* CoSi (P2_13, cubic), B20 structure, in shear on (001) along [110], other stresses relaxed: PBEsol true (Cauchy) shear stress when sheared by 1.4% 1.82 GPa, true (Cauchy) shear stress when sheared by 3.5% 4.53 GPa, true (Cauchy) shear stress when sheared by 7% 8.90 GPa, true (Cauchy) shear stress when sheared by 10.5% 12.9 GPa, true (Cauchy) shear stress when sheared by 14% 16.5 GPa, true (Cauchy) shear stress when sheared by 17.5% 19.4 GPa
* BaF2 (Fm-3m), fluorite-type structure, in shear on (111) along [11-2], other stresses relaxed: RPBE true (Cauchy) shear stress when sheared by 1.4% 0.32 GPa, true (Cauchy) shear stress when sheared by 3.5% 0.79 GPa, true (Cauchy) shear stress when sheared by 7% 1.55 GPa, true (Cauchy) shear stress when sheared by 10.5% 2.30 GPa, true (Cauchy) shear stress when sheared by 14% 3.00 GPa, true (Cauchy) shear stress when sheared by 17.5% 3.67 GPa
* Pt (Fm-3m), in shear on (110) along [1-10], other stresses relaxed: r2SCAN (remark: a lower, probably false magnetic state was set aside; sensitive to the electronic smearing; past the first instability in r2SCAN) true (Cauchy) shear stress when sheared by 21% 4.04 GPa, true (Cauchy) shear stress when sheared by 22.8% 4.01 GPa, true (Cauchy) shear stress when sheared by 24.5% 3.79 GPa
* ZrN (Fm-3m), under a constant hydrostatic pressure of 8 GPa, in shear on (110) along [1-10], other stresses relaxed, stress and strain counted from the hydrostatic state: r2SCAN (remark: past the first instability in r2SCAN) true (Cauchy) shear stress when sheared by 14% 29.2 GPa, true (Cauchy) shear stress when sheared by 17.5% 31.3 GPa, true (Cauchy) shear stress when sheared by 21% 31.6 GPa, true (Cauchy) shear stress when sheared by 24.5% 30.8 GPa
* VSi2 (P6222), C40 structure, in shear on (11-21) along [-12-1-3], other stresses relaxed: r2SCAN true (Cauchy) shear stress when sheared by 1.4% 2.22 GPa, true (Cauchy) shear stress when sheared by 3.5% 5.52 GPa, true (Cauchy) shear stress when sheared by 7% 10.8 GPa, true (Cauchy) shear stress when sheared by 10.5% 15.5 GPa, true (Cauchy) shear stress when sheared by 14% 19.4 GPa, true (Cauchy) shear stress when sheared by 17.5% 22.1 GPa
* BN (P6_3/mmc, hexagonal), layered hexagonal structure, in shear on (0001) along [1-100], other stresses relaxed: r²SCAN+rVV10 true (Cauchy) shear stress when sheared by 8.8% 0.36 GPa, true (Cauchy) shear stress when sheared by 9.6% 0.34 GPa, true (Cauchy) shear stress when sheared by 10.5% 0.29 GPa
* ZrO2 (P21/c), baddeleyite structure, axes a < b < c, β = 99°, in shear on (110) along [00-1], other stresses relaxed: RPBE true (Cauchy) shear stress when sheared by 1.4% 0.87 GPa, true (Cauchy) shear stress when sheared by 3.5% 2.11 GPa, true (Cauchy) shear stress when sheared by 5.2% 2.98 GPa, true (Cauchy) shear stress when sheared by 6.1% 3.31 GPa, true (Cauchy) shear stress when sheared by 7% 3.51 GPa, true (Cauchy) shear stress when sheared by 7.9% 3.39 GPa
* GaSb (F-43m, cubic), in shear on (111) along [1-10], other stresses relaxed: r2SCAN true (Cauchy) shear stress when sheared by 21% 4.52 GPa, true (Cauchy) shear stress when sheared by 24.5% 4.71 GPa, true (Cauchy) shear stress when sheared by 28% 4.77 GPa, true (Cauchy) shear stress when sheared by 31.5% 4.69 GPa, true (Cauchy) shear stress when sheared by 35% 4.49 GPa